{"compound": "p(2×2)-O/Ir(111) (0.25 ML, fcc hollow)", "system": "N atom (bonded to 2 C and Sn, and to Ir of the surface; one of 2 alike) of intact adsorbed Sn(NMe2)4, coverage 0.98 per nm²", "method": "PBEsol ΔSCF on r2SCAN+rVV10 geometries", "remark": "its lab check passed, but had no case like this; partly dissociated, with a bond stretched by over 18%", "BE(N 1s) relative to the Fermi edge with single-line experimental calibration [eV]": 397.84}
{"compound": "pristine Mo(110)", "system": "reaction MoCl5 → MoCl4* + Cl* at a full inhibitor layer of ethanethiol (bound by EtSH → C2H5S* + ½ H2; 5.9 per nm²), 1.54 nm² cell", "method": "r2SCAN+rVV10", "remark": "the inhibitors move aside, over an unknown barrier", "q_B(reacting Cl, TS) from Bader charge analysis [e]": -0.62}